Calculated properties

monoclinic AsCa₆Cl₃P₂ (C2/m, #12) by r2SCAN+rVV10 => closest Ca–P contact distance 2.81 Å, closest Ca–As contact distance 2.86 Å, closest Ca–Cl contact distance 3.02 Å
orthorhombic SiTaW (Pnma, #62) by r2SCAN => closest W–Si contact distance 2.47 Å, closest Ta–Si contact distance 2.62 Å
orthorhombic GeRb₄SnZn₂ (Amm2, #38) by r2SCAN => closest Zn–Ge contact distance 2.39 Å, closest Zn–Sn contact distance 2.59 Å, Rb–Rb nearest-neighbor distance 3.64 Å, closest Rb–Ge contact distance 3.76 Å
tetragonal Cr₂InPd₉ (P4/mmm, #123) by r2SCAN => Pd–Pd nearest-neighbor distance 2.74 Å, closest Cr–Pd contact distance 2.75 Å, closest Pd–In contact distance 2.78 Å
trigonal HHgPSi (P3m1, #156) by r2SCAN+rVV10 => closest Si–H contact distance 1.49 Å, closest Si–P contact distance 2.24 Å, closest Hg–H contact distance 3.06 Å
orthorhombic B₃H₈Rb (Cmcm, #63) by r2SCAN => closest B–H contact distance 1.20 Å, closest Rb–H contact distance 2.89 Å
Li5Hg3 (Cmmm) by r2SCAN => closest Li–Hg contact distance 2.77 Å, Li–Li nearest-neighbor distance 2.83 Å
monoclinic AcNp₂Te₆Tl₃ (C2/m, #12) by r2SCAN+rVV10 => closest Np–Te contact distance 3.17 Å, closest Ac–Te contact distance 3.30 Å, closest Tl–Te contact distance 3.40 Å
monoclinic CsRbTe₃Zr (C2/c, #15) by r2SCAN+rVV10 => closest Zr–Te contact distance 2.75 Å, closest Rb–Te contact distance 3.45 Å, closest Cs–Te contact distance 3.90 Å
tetragonal BaCuP₂Pd (I4̄m2, #119) by r2SCAN => P–P nearest-neighbor distance 2.39 Å, closest Cu–P contact distance 2.51 Å, closest Pd–P contact distance 2.51 Å, closest Ba–P contact distance 3.29 Å
hexagonal Co₃CuZr₂ (P6₃/mmc, #194) by r2SCAN => Co–Co nearest-neighbor distance 2.39 Å, closest Co–Cu contact distance 2.53 Å, closest Zr–Co contact distance 2.86 Å
triclinic Br₆CuKTl (P1, #1) by r2SCAN+rVV10 => closest Cu–Br contact distance 2.44 Å, closest Tl–Br contact distance 2.64 Å, closest K–Br contact distance 3.21 Å